amorphous Al55Si45 oxynitride with 36% N by HSE06 (remark: a learned potential made the glass) → calculated E_gap (incl. tail states) 4.241 eV
amorphous Si52Mg43Y5 oxide by HSE06 (remark: a learned potential made the glass) → calculated E_gap (incl. tail states) 5.397 eV
amorphous Si–La–O–N (27 at.% Si, 11 at.% La, 44.6 at.% O and 17.3 at.% N) by r2SCAN (remark: a learned potential made the glass) → calculated E_gap (incl. tail states) 3.493 eV
amorphous Si34Y28Ta27Al11 oxide by HSE06 (remark: a learned potential made the glass) → calculated E_gap (incl. tail states) 5.259 eV
amorphous Si23.2Al6.7Ti3.2Mg2.1O64.9 by HSE06 (remark: a learned potential made the glass) → calculated E_gap (incl. tail states) 4.600 eV
amorphous Si–Y–Al–O–N (18.4 at.% Si, 15.8 at.% Y, 3.4 at.% Al, 56.2 at.% O and 6.2 at.% N) by HSE06 (remark: a learned potential made the glass) → calculated E_gap (incl. tail states) 4.980 eV
amorphous Si–La–O–N (29.3 at.% Si, 6.9 at.% La, 53.6 at.% O and 10.2 at.% N) by HSE06 (remark: a learned potential made the glass) → calculated E_gap (incl. tail states) 4.694 eV
amorphous Si31.9Al1.7O66.4 by r2SCAN (remark: a learned potential made the glass) → calculated E_gap (incl. tail states) 5.329 eV
amorphous Si26.5Ta3.9Ti2.3O67.3 by HSE06 (remark: a learned potential made the glass) → calculated E_gap (incl. tail states) 5.342 eV
amorphous Si29.4Al4.8O65.9 by r2SCAN (remark: a learned potential made the glass) → calculated E_gap (incl. tail states) 5.198 eV
amorphous Si22.4La10.2Ti2.5O65 by HSE06 (remark: a learned potential made the glass) → calculated E_gap (incl. tail states) 4.836 eV
amorphous Si16.6Y12.4Ta5.5O65.5 by HSE06 (remark: a learned potential made the glass) → calculated E_gap (incl. tail states) 5.456 eV